Computed values

monoclinic hafnium oxide, oxygen divacancy, charge +1, spin 1/2, on the O site with 4 Hf at a mean 2.20 Å and the O site with 3 Hf at a mean 2.08 Å, about C1 symmetry, nucleus: Hf with 7 O at 2.04 to 2.25 Å, 3.39 Å from the atom with the most spin | DD-PBE0 on HSE06 geometries (remark: hardly checked against measurements for such a metal; the orbital term is left out, and may be large; the isotropic part lacks core polarization) | A_iso(¹⁷⁷Hf): 10.8 MHz | ¹⁷⁷Hf anisotropic hyperfine parameter b (A∥ = a + 2b): 0.30 MHz